At the rev-vdW-DF2 level, CHCHCHC adsorbate on NbSi₂(10-12), Si-terminated (remark: this method missed its lab check) shows an E_f (vs. CH₄(g), H₂(g)) of 3.68 eV.
At the LAK ΔSCF on r²SCAN geometries level, an In atom (with a share of the trapped electrons; neighbours O at 2.15, 2.15 and 2.22 Å; nearest metal Zn at 2.67 Å; 3.53 Å from the defect) at interstitial H (charge -1; as a hydroxyl; nearest metals Zn at 2.4 Å, In at 2.5 Å, Zn at 2.5 Å, Zn at 2.9 Å and Ga at 3.1 Å) in amorphous InGaZnO₄ with a low mass density of 4.75 g cm⁻³ (remark: not checked against measurements; a learned potential made the glass; metals trap two of the electrons, and in HSE06 such forms are almost never as stable as charge +1; without the cell's charged background, about 0.2 eV higher per unit of positive charge) shows an In 3d binding energy relative to the average for indium in the defect-free film of -0.25 eV.